| Crystal | Symmetry | System | Functional | Result |
|---|---|---|---|---|
| FeAlB | Cmcm | - | r²SCAN | shear modulus of elasticity 108 GPa; E-modulus 269 GPa |
| PdAuIn2 | Cmcm | - | r2SCAN+rVV10 | incompressibility 111 GPa |
| HfNi3B2 | P6/mmm | - | r²SCAN | incompressibility 245 GPa |
| monoclinic AlMgB15C | P2_1/c, #14 | no spin | r²SCAN | E_f -0.05 eV per atom |